{"compound": "strontium calcium tin nitride SrCaSn₂N₄", "space_group": "P4mm", "method": "HSE06", "computed band gap [eV]": 1.7}
{"compound": "ordered ZnS₀.₂₅Te₀.₇₅", "space_group": "Amm2", "method": "GW (G0W0@r2SCAN)", "computed band gap [eV]": 1.6}
{"compound": "Ga₄PNSb₂", "space_group": "Pmm2", "method": "HSE06", "computed band gap [eV]": 0.0}
{"compound": "Cd₆Te₅Se", "space_group": "Cm", "system": "biaxial ε∥ = +1.5%, (010) plane", "method": "r2SCAN", "computed band gap [eV]": 0.8}
{"compound": "La-Au-Al compound La₂AuAl₇", "space_group": "P4̄m2", "method": "HSE06", "computed band gap [eV]": 0.0}
{"compound": "Pb₃MgS₂Se₂", "space_group": "R3̄m", "system": "lattice parameters set to Pb₃CdS₂Se₂ values", "method": "r2SCAN", "computed band gap [eV]": 0.7}
{"compound": "MgBeGe₂As₄", "space_group": "I4̄", "method": "PBEsol+D3", "computed band gap [eV]": 0.6}
{"compound": "francium gold sulfide FrAuS", "space_group": "Cmcm", "method": "HSE06", "computed band gap [eV]": 2.3}
{"compound": "W2SeS2Te", "space_group": "Cm", "system": "+1% uniaxial strain along [001], other dimensions held", "method": "LDA", "computed band gap [eV]": 0.5}
{"compound": "BeCdGe2As4", "space_group": "I-4", "method": "DSH+SOC", "computed band gap [eV]": 0.9}
{"compound": "Zn-Al compound ZnAl₅", "space_group": "P1̄", "method": "r2SCAN", "computed band gap [eV]": 0.0}
{"compound": "tetragonal SiS2", "space_group": "I-42d", "system": "+3.38% shear strain between [110] and [001]", "method": "PBEsol", "computed band gap [eV]": 2.9}
{"compound": "AuGeAs₂", "space_group": "C2/m", "system": "at 20 GPa", "method": "HSE06", "computed band gap [eV]": 0.0}
{"compound": "Ag-Cu compound Ag₇Cu", "space_group": "Fm3̄m", "system": "lattice parameters set to Pt₇Cu values", "method": "LDA (VWN)", "computed band gap [eV]": 0.0}
{"compound": "coesite (SiO₂)", "method": "DD-r2SCANH", "computed band gap [eV]": 10.2, "experiment": "SiO2 (amorphous, fused silica): band gap = 9.0 eV (298 K)"}
{"compound": "SnSbSe", "space_group": "Pmn2₁", "method": "LAK", "computed band gap [eV]": 0.0}